First-principles data

free-standing Al2O3(100) (θ parent phase, C2/m, thickness of 6 cation layers), indices based on a 11.8 × 2.9 × 5.6 Å unit cell, 2×1 supercell, coverage of 3 H2O per 33 Å² on each side by LDA on r2SCAN+rVV10 geometries (remark: not checked against measurements) => energy relative to the bulk α (corundum, R-3c) phase and free H2O at 0 K 6.6 meV per cation, energy of the crystal that it was cut from relative to the bulk α (corundum, R-3c) phase 127.8 meV per cation